Computed values

AlHBr* → AlBr* + H* on Al/Sc-terminated Al3Sc(111) / harmonic transition-state theory on rev-vdW-DF2 (remark: this method missed its lab check on barriers) / log10(k1/s⁻¹), forward step, T = 200 °C 9.2 / log10(k1/s⁻¹), forward step, T = 300 °C 9.9 / log10(k1/s⁻¹), forward step, T = 400 °C 10.4 / log10 of the site-normalized backward rate constant in s⁻¹ at unit coverages, 300 °C 8.7
decomposition of adsorbed Nb(N(CH3)2) to an adsorbed Nb atom and adsorbed N(CH3)2 on the Si-terminated (10-12) surface of NbSi2 / harmonic transition-state theory on optB88-vdW//rev-vdW-DF2 (remark: the same calculation in rev-vdW-DF2 missed its lab check on barriers) / log10(k1/s⁻¹), forward step, T = 200 °C 0.5 / log10(k1/s⁻¹), forward step, T = 300 °C 2.4 / log10(k1/s⁻¹), forward step, T = 400 °C 3.8
the reaction OH* → H* + O* on Si-terminated TaSi2(10-12) / harmonic transition-state theory on RPBE//rev-vdW-DF2 / log10(k1/s⁻¹), forward step, T = 200 °C 5.9 / log10(k1/s⁻¹), forward step, T = 300 °C 7.1 / log10(k1/s⁻¹), forward step, T = 400 °C 8.0
elementary step HCOO* + * → HCO* + O* on Ru(0001) / harmonic transition-state theory on r²SCAN+rVV10//rev-vdW-DF2 (remark: the same calculation in rev-vdW-DF2 missed its lab check on barriers) / log10(k1/s⁻¹), forward step, T = 200 °C 3.0 / log10(k1/s⁻¹), forward step, T = 300 °C 4.7 / log10(k1/s⁻¹), forward step, T = 400 °C 5.8 / log10 of the site-normalized backward rate constant in s⁻¹ at unit coverages, 300 °C 2.4
W(CH3)6* + H* → W(CH3)5* + CH4* on Si-terminated tetragonal WSi2(112) / harmonic transition-state theory on RPBE//rev-vdW-DF2 / log10 k_fwd (s⁻¹ per site, unit coverages) at 200 °C -1.7 / log10 k_fwd (s⁻¹ per site, unit coverages) at 300 °C 0.7 / log10 k_fwd (s⁻¹ per site, unit coverages) at 400 °C 2.3 / log10 of the site-normalized backward rate constant in s⁻¹ at unit coverages, 300 °C -4.6
MoO(OH)Cl2* → MoOCl2* + OH* on Mo(111) / harmonic transition-state theory on r²SCAN+rVV10//rev-vdW-DF2 (remark: the same calculation in rev-vdW-DF2 missed its lab check on barriers) / log10(k1/s⁻¹), forward step, T = 200 °C 8.1 / log10(k1/s⁻¹), forward step, T = 300 °C 9.1 / log10(k1/s⁻¹), forward step, T = 400 °C 9.7 / log10 of the site-normalized backward rate constant in s⁻¹ at unit coverages, 300 °C 7.9
conversion of adsorbed TiF2 and adsorbed hydrogen into adsorbed TiF and adsorbed HF on N/Ti-terminated TiN(100) / harmonic transition-state theory on rev-vdW-DF2 (remark: this method missed its lab check on barriers; freeing the products takes more than this barrier; a reactant or product has no intact minimum) / log10 k_fwd (s⁻¹ per site, unit coverages) at 200 °C -13.3 / log10 k_fwd (s⁻¹ per site, unit coverages) at 300 °C -8.6 / log10 k_fwd (s⁻¹ per site, unit coverages) at 400 °C -5.4
CH3CCHCCH* → CH2CCHCCH* + H* on Al/Ir-terminated IrAl(110) / harmonic transition-state theory on r²SCAN+rVV10//rev-vdW-DF2 (remark: the same calculation in rev-vdW-DF2 missed its lab check on barriers) / log10(k1/s⁻¹), forward step, T = 200 °C 3.1 / log10(k1/s⁻¹), forward step, T = 300 °C 4.6 / log10(k1/s⁻¹), forward step, T = 400 °C 5.7 / log10 of the site-normalized backward rate constant in s⁻¹ at unit coverages, 300 °C 5.1
reaction ZrI2* → ZrI* + I* on Si-terminated ZrSi2(021) (axes c < a < b) / harmonic transition-state theory on rev-vdW-DF2 (remark: this method missed its lab check on barriers) / log10(k1/s⁻¹), forward step, T = 200 °C 6.0 / log10(k1/s⁻¹), forward step, T = 300 °C 7.1 / log10(k1/s⁻¹), forward step, T = 400 °C 7.9 / log10 of the site-normalized backward rate constant in s⁻¹ at unit coverages, 300 °C 7.9
surface reaction H2O(ads) + Cl(ads) → HCl(ads) + OH(ads) on Mo/N-terminated β-Mo2N(001) / harmonic transition-state theory on r²SCAN+rVV10//rev-vdW-DF2 (remark: the same calculation in rev-vdW-DF2 missed its lab check on barriers; a lower minimum lies just before the saddle) / log10 k_fwd (s⁻¹ per site, unit coverages) at 200 °C -0.9 / log10 k_fwd (s⁻¹ per site, unit coverages) at 300 °C 1.5 / log10 k_fwd (s⁻¹ per site, unit coverages) at 400 °C 3.2
reaction of adsorbed SiH4 with adsorbed Cl to give adsorbed SiH3 and HCl on the Si-terminated hexagonal MoSi2(10-11) surface / harmonic transition-state theory on r²SCAN+rVV10//rev-vdW-DF2 (remark: the same calculation in rev-vdW-DF2 missed its lab check on barriers) / log10 k_fwd (s⁻¹ per site, unit coverages) at 200 °C -6.4 / log10 k_fwd (s⁻¹ per site, unit coverages) at 300 °C -3.2 / log10 k_fwd (s⁻¹ per site, unit coverages) at 400 °C -1.0 / log10 of the site-normalized backward rate constant in s⁻¹ at unit coverages, 300 °C 1.4
cyclo[CH(SiCl3)CHCHCHCH]* → cyclo[CH(SiCl2)CHCHCHCH]* + Cl* on Ni-terminated δ-Ni2Si(100) (axes b < a < c) / harmonic transition-state theory on optB88-vdW//rev-vdW-DF2 (remark: the same calculation in rev-vdW-DF2 missed its lab check on barriers; the barrier may be too low, as DFT didn't follow the whole path) / log10(k1/s⁻¹), forward step, T = 200 °C -0.3 / log10(k1/s⁻¹), forward step, T = 300 °C 2.0 / log10(k1/s⁻¹), forward step, T = 400 °C 3.7 / log10 of the site-normalized backward rate constant in s⁻¹ at unit coverages, 300 °C -7.0 / log10 of the reaction probability per gas-surface collision at 300 °C 0.0
CHCHCHC* → CHCHC* + CH* on Ir(111) / harmonic transition-state theory on optB88-vdW//rev-vdW-DF2 (remark: the same calculation in rev-vdW-DF2 missed its lab check on barriers) / log10(k1/s⁻¹), forward step, T = 200 °C 3.8 / log10(k1/s⁻¹), forward step, T = 300 °C 5.5 / log10(k1/s⁻¹), forward step, T = 400 °C 6.7 / log10 of the site-normalized backward rate constant in s⁻¹ at unit coverages, 300 °C 3.2
elementary step BCl2* + * → BCl* + Cl* on Rh(111) / harmonic transition-state theory on r²SCAN+rVV10//rev-vdW-DF2 (remark: the same calculation in rev-vdW-DF2 missed its lab check on barriers; the slab's lower magnetic state isn't used) / log10(k1/s⁻¹), forward step, T = 200 °C 11.0 / log10(k1/s⁻¹), forward step, T = 300 °C 11.4 / log10(k1/s⁻¹), forward step, T = 400 °C 11.7 / log10 of the site-normalized backward rate constant in s⁻¹ at unit coverages, 300 °C 2.7
fragmentation of adsorbed SiI2OCH(CH3)2 into CH3CH(CH3)O and SiI2 adspecies on Si-terminated TiSi2(111), Strukturbericht C54 / harmonic transition-state theory on RPBE//rev-vdW-DF2 / log10(k1/s⁻¹), forward step, T = 200 °C 8.8 / log10(k1/s⁻¹), forward step, T = 300 °C 9.6 / log10(k1/s⁻¹), forward step, T = 400 °C 10.1 / log10 of the site-normalized backward rate constant in s⁻¹ at unit coverages, 300 °C 11.2
the reaction SiFI* → SiF* + I* on Si-terminated NiSi2(111) / harmonic transition-state theory on optB88-vdW//rev-vdW-DF2 (remark: the same calculation in rev-vdW-DF2 missed its lab check on barriers; no saddle, as the path falls straight to the products) / log10(k1/s⁻¹), forward step, T = 200 °C 12.4 / log10(k1/s⁻¹), forward step, T = 300 °C 12.4 / log10(k1/s⁻¹), forward step, T = 400 °C 12.4 / log10 of the site-normalized backward rate constant in s⁻¹ at unit coverages, 300 °C 11.0
transfer of one H atom from adsorbed cyclo[CH2CH2CHCHCH] to the Si-terminated (110) face of Mo3Si to leave adsorbed CpH / harmonic transition-state theory on RPBE//rev-vdW-DF2 / log10(k1/s⁻¹), forward step, T = 200 °C 2.7 / log10(k1/s⁻¹), forward step, T = 300 °C 4.3 / log10(k1/s⁻¹), forward step, T = 400 °C 5.5 / log10 of the site-normalized backward rate constant in s⁻¹ at unit coverages, 300 °C 9.5
the reaction Ti(CH3NCH2)* → Ti* + CH3NCH2* on Al-terminated Al3Ti(110) / harmonic transition-state theory on r²SCAN+rVV10//rev-vdW-DF2 (remark: the same calculation in rev-vdW-DF2 missed its lab check on barriers) / log10(k1/s⁻¹), forward step, T = 200 °C -3.1 / log10(k1/s⁻¹), forward step, T = 300 °C -0.3 / log10(k1/s⁻¹), forward step, T = 400 °C 1.6 / log10 of the site-normalized backward rate constant in s⁻¹ at unit coverages, 300 °C 11.1
surface reaction RuCl(CO)3* + AlH3Cl* ⟶ RuHCl(CO)3* + AlH2Cl* on the Al-terminated RuAl(100) slab / harmonic transition-state theory on RPBE//rev-vdW-DF2 (remark: only an estimate, as no saddle converged) / log10 k_fwd (s⁻¹ per site, unit coverages) at 200 °C 5.3 / log10 k_fwd (s⁻¹ per site, unit coverages) at 300 °C 7.0 / log10 k_fwd (s⁻¹ per site, unit coverages) at 400 °C 8.2 / log10 of the site-normalized backward rate constant in s⁻¹ at unit coverages, 300 °C 8.3
the reaction IrF6* + SiI3* → IrF5* + SiFI3* on Si-terminated IrSi(011) (axes b < a < c) / harmonic transition-state theory on rev-vdW-DF2 (remark: this method missed its lab check on barriers; only an estimate, as no saddle converged) / log10 k_fwd (s⁻¹ per site, unit coverages) at 200 °C -23.3 / log10 k_fwd (s⁻¹ per site, unit coverages) at 300 °C -16.9 / log10 k_fwd (s⁻¹ per site, unit coverages) at 400 °C -12.3 / log10 of the site-normalized backward rate constant in s⁻¹ at unit coverages, 300 °C -24.6
Al(CH3)3F* → Al(CH3)3* + F* on Al/Rh-terminated RhAl(110) / harmonic transition-state theory on rev-vdW-DF2 (remark: this method missed its lab check on barriers; only an estimate, as no saddle converged) / log10(k1/s⁻¹), forward step, T = 200 °C 10.4 / log10(k1/s⁻¹), forward step, T = 300 °C 10.6 / log10(k1/s⁻¹), forward step, T = 400 °C 10.7 / log10 of the site-normalized backward rate constant in s⁻¹ at unit coverages, 300 °C 11.1
*NH3 + *F → *NH2 + *HF step over N-terminated ε-phase TaN(10-11) / harmonic transition-state theory on optB88-vdW//rev-vdW-DF2 (remark: the same calculation in rev-vdW-DF2 missed its lab check on barriers; the saddle has no imaginary mode on a rigid slab; a reactant or product has no intact minimum) / log10 k_fwd (s⁻¹ per site, unit coverages) at 200 °C -9.2 / log10 k_fwd (s⁻¹ per site, unit coverages) at 300 °C -5.4 / log10 k_fwd (s⁻¹ per site, unit coverages) at 400 °C -2.8
the reaction CHCCHCO* → CCCHCO* + H* on Si-terminated CoSi2(111) / harmonic transition-state theory on rev-vdW-DF2 (remark: this method missed its lab check on barriers) / log10(k1/s⁻¹), forward step, T = 200 °C -0.4 / log10(k1/s⁻¹), forward step, T = 300 °C 2.2 / log10(k1/s⁻¹), forward step, T = 400 °C 3.9 / log10 of the site-normalized backward rate constant in s⁻¹ at unit coverages, 300 °C 7.2 / log10 of the reaction probability per gas-surface collision at 300 °C 0.0
the reaction cyclo[CH2CH2CH2CH2CHCH]* → cyclo[CH2CH2CH2CHCHCH]* + H* on W(110) / harmonic transition-state theory on optB88-vdW//rev-vdW-DF2 (remark: the same calculation in rev-vdW-DF2 missed its lab check on barriers) / log10(k1/s⁻¹), forward step, T = 200 °C 11.4 / log10(k1/s⁻¹), forward step, T = 300 °C 11.6 / log10(k1/s⁻¹), forward step, T = 400 °C 11.8 / log10 of the site-normalized backward rate constant in s⁻¹ at unit coverages, 300 °C 6.9 / log10 of the reaction probability per gas-surface collision at 300 °C 0.0